formula, symmetry, case, method, remark, result
PdAu, R-3m, +2.4% (10-10) biaxial strain, TPSS, -, D(E) averaged from about 0.2 eV below to about 0.2 eV above EF 0.622 states/eV per atom; mean Fermi velocity ⟨vF⟩ 5.269 10⁵ m/s
WMo₂, P-3m1, uniaxial strain ε = -2.4% along [0001], PBE, -, D(E) averaged from about 0.2 eV below to about 0.2 eV above EF 0.559 states/eV per atom; mean Fermi velocity ⟨vF⟩ 7.499 10⁵ m/s
V₂InC, P6₃/mmc, "+3% (0001) biaxial strain, out-of-plane dimension fixed", r2SCAN, -, D(E) averaged from about 0.2 eV below to about 0.2 eV above EF 0.799 states/eV per atom; mean in-plane stress σ∥ (positive = tensile) 8.060 GPa
AlC, P6₃/mmc, -, WC, -, D(E) averaged from about 0.2 eV below to about 0.2 eV above EF 0.557 states/eV per atom; mean Fermi velocity ⟨vF⟩ 5.053 10⁵ m/s
MoTiN2, P-6m2, on the lattice of ZrTiN2, r2SCAN, -, D(E) averaged from about 0.2 eV below to about 0.2 eV above EF 0.703 states/eV per atom; mean Fermi velocity ⟨vF⟩ 2.909 10⁵ m/s
LuPtSn, P-62m, -, PBEsol, -, D(E) averaged from about 0.2 eV below to about 0.2 eV above EF 0.349 states/eV per atom
fluorite-type AuGa₂, -, -, PW91+SOC, -, D(E) averaged from about 0.2 eV below to about 0.2 eV above EF 0.300 states/eV per atom
AgCuIn₂, P3m1, -, PBE+D3, -, D(E) averaged from about 0.2 eV below to about 0.2 eV above EF 0.351 states/eV per atom; mean Fermi velocity ⟨vF⟩ 9.163 10⁵ m/s
Hf₃TiSe₄Te₄, -, two-dimensional crystal, PBE, -, D(E) averaged from about 0.2 eV below to about 0.2 eV above EF 0.235 states/eV per atom
Ti2Ru4IrAl3, P4mm, -, LAK, "doubtful: the k-mesh, or the interpolation on it, may be too coarse", D(E) averaged from about 0.2 eV below to about 0.2 eV above EF 0.439 states/eV per atom
ZrTi₂NiSi₄, Pm, under +1.5% shear between [100] and [010], PBEsol, -, D(E) averaged from about 0.2 eV below to about 0.2 eV above EF 0.575 states/eV per atom
Pd₆GeSi₂, P-62m, +3% (0001) biaxial strain, r2SCAN, -, D(E) averaged from about 0.2 eV below to about 0.2 eV above EF 0.200 states/eV per atom; mean in-plane stress σ∥ (positive = tensile) 2.753 GPa
ZnAl₂, P-3m1, -3% (0001) biaxial strain, PBEsol, -, D(E) averaged from about 0.2 eV below to about 0.2 eV above EF 0.354 states/eV per atom; mean Fermi velocity ⟨vF⟩ 12.42 10⁵ m/s; strain energy per atom 19.82 meV/atom; mean in-plane stress σ∥ (positive = tensile) -6.084 GPa
ScGa₂AlO₆, P4/mmm, at 3 GPa, PBE, -, D(E) averaged from about 0.2 eV below to about 0.2 eV above EF 0.611 states/eV per atom
VZn₃, Pm-3m, -, PBE, -, D(E) averaged from about 0.2 eV below to about 0.2 eV above EF 0.506 states/eV per atom; mean Fermi velocity ⟨vF⟩ 3.569 10⁵ m/s
MnRuAs, P-62m, -, PBEsol, -, D(E) averaged from about 0.2 eV below to about 0.2 eV above EF 0.494 states/eV per atom; spin polarisation in the vicinity of the Fermi level -35.06 %; largest local magnetic moment (spin contribution) 3.521 μB